HSE06 predicts that substitutional Zr on the Hf site complexed with substitutional S on the O site in monoclinic hafnia (P2$_{1}$/c) (charge -1, spin 1/2, on the O site with 3 Hf at a mean 2.08 Å, about C1 symmetry, nucleus: Hf with 7 O at 2.05 to 2.25 Å, 3.49 Å from the atom with the most spin) (remark: hardly checked against measurements for such a metal; the isotropic part lacks core polarization) has an isotropic ¹⁷⁷Hf hyperfine coupling a of 7.14 MHz and an axial ¹⁷⁷Hf hyperfine coupling b (A∥ = a + 2b) of -0.28 MHz.
r2SCAN gives substitutional Gd on the Ga site in ordered Ga$_{0.25}$Al$_{0.75}$P (P-43m) (alloy with ordered site occupancies) a distance from the Gd atom to its nearest neighbour, P (charge 0) of 2.68 Å and a displacement of the Gd atom from the lattice site (charge 0) of 0.03 Å.
HSE06 ΔSCF gives an added P atom (bonded to 3 O at 1.50 to 1.60 Å and 1 P at 2.16 Å; 0.4 Å into the InP from the interface) at P on In's site (charge +2; 0.4 Å into the InP from the interface) in a stack of Al$_{2}$O$_{3}$ on InP(001) (In-term.) (remark: atoms' shifts narrowly missed their lab check; one small model of the interface; includes a wider rearrangement of the stack; atoms move off their sites) a core-level P 2p binding-energy shift (relative to the mean line inside the InP without the defect) of 5.29 eV.
r2SCAN predicts that an O atom (bonded to 2 In and 1 Ga; 3.65 Å from the defect) at an O vacancy (charge 0; the missing O was bonded to 1 In and 2 Ga; nearest metals Ga at 1.6 Å, In at 1.9 Å, Ga at 2.4 Å, Zn at 2.8 Å and In at 3.6 Å) in amorphous In-Ga-Zn-O (In:Ga:Zn = 1:2:1) (remark: such values missed their lab check; a learned potential made the glass) has a quadrupole coupling C_Q of ¹⁷O of 5.54 MHz and a field-gradient asymmetry η of 0.32.
HSE06 on r²SCAN geometries predicts that an O atom (bonded to 2 In and 1 Ga; 3.20 Å from the defect) at interstitial H (charge +1; as a hydroxyl; nearest metals Ga at 2.2 Å, Ga at 2.4 Å, Ga at 2.7 Å, Ga at 2.7 Å and Ga at 2.8 Å) in amorphous In-Ga oxide (In:Ga = 1:2) (remark: such values missed their lab check; a learned potential made the glass; includes a lasting rearrangement of the glass) has a quadrupole coupling C_Q of ¹⁷O of 5.25 MHz.
r²SCAN on r²SCAN+rVV10 geometries predicts that the reaction Ge-Se + H2 → Ge-H + H-Se of one molecule with one Ge-Se bond in a-GeSe (attack on Ge bonded to 2 Se and 1 Ge, at one 2.53 Å bond chosen for a low-energy TS, the leaving Se linking 2 Ge at 99°) (remark: the same calculation in r2SCAN+rVV10 missed its lab check on reaction energies; a learned potential made the glass) has a reaction energy (from the free gas and the empty glass, negative if favourable) of 0.81 eV.
ωB97M-V//ωB97X-D3(BJ) predicts that the gas-phase dissociative ionization e⁻ + ScH(NMe2)2 → ScH(NMe2)⁺ + NMe2 + 2 e⁻ (remark: not checked against measurements) has a thermochemical threshold energy at 0 K of 9.62 eV.
HSE06-D3(BJ)//r²SCAN+rVV10 gives the etch step *OH + *OH → *O + H2O(g) (H2O forming from OH and a neighbouring OH; once the site has reacted with 2 HF) on bare wurtzite ZnO(10-10) (1.34 nm² cell) (remark: not checked against measurements; other bonds change too; the initial surface may have a lower form) a reaction energy (to the separated products, at the best site found) of 1.58 eV.
LAK on r²SCAN geometries predicts that a Zn atom (bonded to 4 O at 1.91 to 2.01 Å) in amorphous In-Ga-Zn oxide (In:Ga:Zn = 2:1:2) (defect-free, quenched sample 7) (remark: such values missed their lab check; a learned potential made the glass) has a quadrupole coupling C_Q of ⁶⁷Zn of 12.2 MHz.
B3LYP-D4/C-PCM predicts that the third intermediate in the aqueous oxidation of the Al-As bond of AlCl2(H2O)-AsH2 (a cluster model of AlAs) by H2O2 (3 further explicit waters, etchant at 1 mol/L, multistep oxidation; at this point: with the bond whole and a new group other than water on the metal) has a Al-As distance (bond to the leaving group) of 2.763 Å.
optB88-vdW on rev-vdW-DF2 geometries predicts that an ordered monolayer of the phosphonic acid C2H7O3P (R-PO(OH)2 → RPO3H* + ½ H2, R = ethyl) on clean Au(111) single-crystal surface (remark: this kind of calculation missed its lab check; without the herringbone reconstruction) has a packing density with the lowest energy per molecule (out of 3.43, 3.92 and 4.58) of 4.58 molecules/nm².
r²SCAN with semicore states predicts that a Ga atom (bonded to 5 O at 1.88 to 2.06 Å) in amorphous oxide of In and Ga in the atomic ratio 1:5 (quenched, defect-free, sample ID 4) (remark: such values missed their lab check; a learned potential made the glass; the sign means little, as η is near 1) has a quadrupole coupling C_Q of ⁷¹Ga of 9.9 MHz.
rev-vdW-DF2 predicts that an ordered monolayer of the thiol C12H10S (R-SH → RS* + ½ H2, R = biphenyl-4-yl) on bare Ni(111) (3.85 molecules per nm², 2 per cell) (remark: not checked against measurements) has a reaction energy per molecule (from the uncoated surface and the gas, negative if favourable) of -2.32 eV, a reaction energy per area (from the uncoated surface and the gas, negative if favourable) of -8.9 eV/nm² and a work function of the uncoated surface of 5.37 eV.
harmonic transition-state theory on optB88-vdW//rev-vdW-DF2 predicts that SiF$_{4}$(ads) → SiF$_{3}$(ads) + F(ads) on HfSi(210) (Si termination, b < c < a setting) (remark: the same calculation in rev-vdW-DF2 missed its lab check on barriers; DFT didn't follow the whole path) has a log10 of the forward rate constant in s⁻¹ (200 °C) of 10.4, a log10 of the forward rate constant in s⁻¹ (300 °C) of 10.6, a log10 of the forward rate constant in s⁻¹ (400 °C) of 10.8, a log10 of the backward rate constant in s⁻¹ (300 °C, per site at unit coverages) of 1.7 and a log10 of the reaction probability per collision from the gas (300 °C) of -0.9.
r2SCAN gives H at an interstitial site complexed with substitutional Al on the Si site in beta-silicon carbide (3C polytype, charge 0, Cs symmetry, local vibrational mode: the highest of 3, mainly a stretch of C-H) (remark: rough, as the stretch pulls hard on its neighbours) an isotope shift of the harmonic wavenumber (D in place of the defect's H) of -755.0 cm-1, a harmonic H/D wavenumber ratio (D in place of the defect's H) of 1.362 and an isotope shift of the harmonic wavenumber (¹³C in place of ¹²C at a C 1.10 Å from the defect's H) of -8.0 cm-1.
r²SCAN+rVV10 gives Y/W co-doped orthorhombic Pbcn Hf$_{0.5}$Zr$_{0.5}$O$_{2}$ with 6.25% Y and 3.12% W on the cation sites (zero stress, one Zr$_{15}$Hf$_{14}$Y$_{2}$WO$_{64}$ special quasirandom structure (SQS)) a mean Bader charge of Y of 2.26 e, a mean Bader charge of Hf of 2.73 e, a mean Bader charge of Zr of 2.70 e, a mean Bader charge of W of 3.17 e and a mean Bader charge of O of -1.35 e.